Calculated properties

1. CdMg₇Si₄ (P4̄3m, no. 215): PET-OMAD-S (machine-learned potential) shear modulus (Hill average) 38.11 GPa, Young's modulus (Hill average) 92.34 GPa, highest zone-centre vibration of the computed cell 310.9 cm⁻¹, energy of mixing from Mg2Si and Cd2Si in the Fm-3m structure -6.691 meV/atom, Poisson's ratio (Hill average) 0.211, longitudinal speed of sound in a polycrystal 6.331 km/s
2. AlGa₃N₃P (R3m, no. 160): PET-MAD-S 1.6+D3(BJ) (machine-learned potential) shear modulus (Hill average) 90.47 GPa, Young's modulus (Hill average) 227.4 GPa, elastic constant C11 302.8 GPa, elastic constant C12 95.92 GPa, elastic constant C13 73.05 GPa, elastic constant C33 315.1 GPa
3. Mo₅Nb₂Ti₂ (Immm, no. 71): PET-MAD-S 1.6 (machine-learned potential) shear modulus (Hill average) 54.53 GPa, Young's modulus (Hill average) 146.2 GPa, highest zone-centre vibration of the computed cell 251.5 cm⁻¹, energy of mixing from Nb4Mo5 and Ti4Mo5 in the I4/mmm structure -13.50 meV/atom, Poisson's ratio (Hill average) 0.340, longitudinal speed of sound in a polycrystal 5.126 km/s
4. CoCu₅Ti₆ (Cmm2, no. 35): MACE-MPA-0 (machine-learned potential) shear modulus (Hill average) 58.16 GPa, Young's modulus (Hill average) 154.2 GPa, Poisson's ratio (Hill average) 0.326, longitudinal speed of sound in a polycrystal 5.911 km/s, transverse speed of sound in a polycrystal 3.006 km/s, elastic Debye temperature 413.5 K
5. Ir₃MoSi₃Ti₂ (Amm2, no. 38): PET-OMat-S (machine-learned potential) shear modulus (Hill average) 90.12 GPa, Young's modulus (Hill average) 238.2 GPa, highest zone-centre vibration of the computed cell 416.5 cm⁻¹, Poisson's ratio (Hill average) 0.321, longitudinal speed of sound in a polycrystal 5.625 km/s, transverse speed of sound in a polycrystal 2.885 km/s
6. CoV₇ (I4/mmm, no. 139): MACE-MPA-0 (machine-learned potential) shear modulus (Hill average) 54.28 GPa, Young's modulus (Hill average) 149.6 GPa, elastic constant C11 273.1 GPa, elastic constant C12 185.1 GPa, elastic constant C13 157.6 GPa, elastic constant C33 298.3 GPa
7. Al₄CdMnO₈ (F4̄3m, no. 216): DFT (PBEsol) shear modulus (Hill average) 72.73 GPa, Young's modulus (Hill average) 193.6 GPa, highest zone-centre vibration of the computed cell 797.6 cm⁻¹, largest spin moment on one atom 4.375 μB, energy of mixing from CdAl2O4 and MnAl2O4 in the Fd-3m structure 6.179 meV/atom, Poisson's ratio (Hill average) 0.331
8. Ir6Fe3Ni5 (Amm2): PET-OMat-S (machine-learned potential) shear modulus (Hill average) 119.5 GPa, Young's modulus (Hill average) 302.2 GPa, highest zone-centre vibration of the computed cell 259.2 cm⁻¹, energy of mixing from Ir3Ni4 and Ir3Fe4 in the I4/mmm structure -34.96 meV/atom, Poisson's ratio (Hill average) 0.264, longitudinal speed of sound in a polycrystal 4.974 km/s
9. Pt3Te2 (R32): PET-MAD-S 1.6 (machine-learned potential) shear modulus (Hill average) 31.38 GPa, Young's modulus (Hill average) 86.39 GPa, elastic constant C11 183.6 GPa, elastic constant C12 104.4 GPa, elastic constant C13 74.09 GPa, elastic constant C33 179.3 GPa
10. Cr2CuN (Pmmn): DFT (PBEsol) shear modulus (Hill average) 59.66 GPa, Young's modulus (Hill average) 164.6 GPa, Poisson's ratio (Hill average) 0.380, longitudinal speed of sound in a polycrystal 6.356 km/s, transverse speed of sound in a polycrystal 2.800 km/s, elastic Debye temperature 438.2 K
11. O₄TiV (I4₁md, no. 109): SevenNet-l3i5 (machine-learned potential) shear modulus (Hill average) 90.91 GPa, Young's modulus (Hill average) 240.2 GPa, highest zone-centre vibration of the computed cell 765.5 cm⁻¹, energy of mixing from VO2 and TiO2 in the Pnnm structure 1.251 meV/atom, Poisson's ratio (Hill average) 0.321, longitudinal speed of sound in a polycrystal 8.966 km/s
12. Al₃GaMn₄Nb₄Ru₄ (P4̄3m, no. 215): MACE-MPA-0 (machine-learned potential) shear modulus (Hill average) 103.4 GPa, Young's modulus (Hill average) 266.1 GPa, highest zone-centre vibration of the computed cell 330.0 cm⁻¹, energy of mixing from NbMnRuGa and NbMnRuAl in the F-43m structure 2.098 meV/atom, Poisson's ratio (Hill average) 0.286, longitudinal speed of sound in a polycrystal 6.481 km/s